Y2(CN2)3 in R-3c by r2SCAN meta-GGA → compression modulus 80 GPa
Fe2AsS3 in Pm by r2SCAN meta-GGA → compression modulus 140 GPa
AlGe2LaO7 in No. 14 by r2SCAN+rVV10 → compression modulus 148 GPa
Hf6RuSb2 in No. 189 by r2SCAN meta-GGA → compression modulus 133 GPa
SrY7Cr8Te8O48 in P-1 by r2SCAN+U → compression modulus 154 GPa
ThRh2Ge2 in I4/mmm by r2SCAN meta-GGA → compression modulus 160 GPa
Al7La2 in No. 164 by r2SCAN meta-GGA → compression modulus 73 GPa
AlH2Y2 in No. 63 by r2SCAN meta-GGA → compression modulus 62 GPa
BaZr(BO3)2 (barium zirconium borate) in No. 167 by r2SCAN meta-GGA → compression modulus 98 GPa
Cu9Ga2Y in No. 141 by r2SCAN meta-GGA → compression modulus 131 GPa
N32Si15W in No. 148 by r2SCAN meta-GGA → compression modulus 342 GPa
AgAl2Zn in No. 160 by r2SCAN meta-GGA → compression modulus 98 GPa
AgY2 in No. 139 by r2SCAN meta-GGA → compression modulus 57 GPa
CaRu6P4 in P-6m2 by r2SCAN meta-GGA → compression modulus 236 GPa
La2CuAl7 in I4/mmm by r2SCAN meta-GGA → compression modulus 79 GPa
NScTi in No. 62 by r2SCAN meta-GGA → compression modulus 129 GPa